r2SCAN predicts that Ag$_4$In$_3$Sn$_3$ [#13] has a ⟨d$_{NN}$⟩ (Ag site, 11-fold coordination) of 3.159 Å.